Relaxed structures from a DFT study of the reaction WCl6* → WCl5* + Cl* on Si-terminated tetragonal WSi2(112) precovered with 6.4 Cl per nm²

They can include metastable forms and reference structures, such as a clean host or a free molecule. Learned potentials proposed many of the starting structures, and made any amorphous part.

A slab (Cl8Si60W24), relaxed in rev-vdW-DF2 with the first 48 atoms held:
92
Lattice="12.8777 0 0 -3.2607 9.6582 0 0 0 30" pbc="T T F"
Si 3.079 3.092 6
Si 9.518 3.092 6
Si -0.154 6.311 6
Si 6.285 6.311 6
Si 3.051 9.531 6
Si 9.49 9.531 6
Si 5.51 2.3 6.67
Si 11.949 2.3 6.67
Si 2.276 5.519 6.67
Si 8.715 5.519 6.67
Si -0.957 8.739 6.67
Si 5.482 8.739 6.67
W 1.479 1.485 7.321
W 7.918 1.485 7.321
W 4.685 4.705 7.321
W 11.124 4.705 7.321
W 1.451 7.924 7.321
W 7.89 7.924 7.321
Si 3.887 0.671 7.973
Si 10.326 0.671 7.973
Si 0.654 3.89 7.973
Si 7.093 3.89 7.973
Si 3.86 7.109 7.973
Si 10.299 7.109 7.973
Si 3.085 3.098 8.643
Si 9.524 3.098 8.643
Si -0.148 6.317 8.643
Si 6.29 6.317 8.643
Si 3.057 9.537 8.643
Si 9.496 9.537 8.643
W 5.493 2.283 9.294
W 11.932 2.283 9.294
W 2.26 5.503 9.294
W 8.699 5.503 9.294
W -0.973 8.722 9.294
W 5.465 8.722 9.294
Si 1.462 1.468 9.946
Si 7.901 1.468 9.946
Si 4.668 4.688 9.946
Si 11.107 4.688 9.946
Si 1.435 7.907 9.946
Si 7.874 7.907 9.946
Si 3.893 0.676 10.616
Si 10.332 0.676 10.616
Si 0.66 3.896 10.616
Si 7.099 3.896 10.616
Si 3.866 7.115 10.616
Si 10.304 7.115 10.616
W -0.168 6.309 11.239
W 9.477 9.52 11.246
W 3.091 3.1 11.324
W 9.516 3.086 11.279
W 6.294 6.303 11.255
W 3.039 9.534 11.282
Si 2.27 5.503 11.897
Si 8.716 5.506 11.869
Si -0.971 8.737 11.859
Si 5.466 8.739 11.877
Si 5.504 2.286 12.03
Si 11.932 2.289 12.021
Si 1.396 1.45 12.736
Si 7.911 1.499 12.719
Si 4.704 4.702 12.655
Si 11.139 4.693 12.71
Si 7.867 7.895 12.736
Si 1.415 7.903 12.752
W 3.879 7.114 13.128
W 10.331 0.636 13.18
W 3.878 0.678 13.2
W 0.715 3.962 13.187
W 7.154 3.95 13.178
W 10.302 7.136 13.166
Si 9.488 3.203 13.835
Si -0.24 6.322 13.806
Si 6.217 6.269 13.827
Si 3.194 9.429 13.85
Si 9.449 9.547 13.864
Si 2.893 2.918 13.991
Si -1.044 8.833 14.338
Si 8.642 5.731 14.488
Si 2.091 5.931 14.501
Si 5.682 8.611 14.526
Si 5.225 1.307 15.157
Si 10.97 1.918 15.155
Cl 6.536 3.034 15.48
Cl -0.123 3.165 15.47
Cl 3.405 3.488 16.009
Cl 1.719 6.334 16.538
Cl 8.621 5.667 16.578
Cl 5.517 8.425 16.6
Cl 5.135 0.592 17.087
Cl 10.446 1.781 17.141
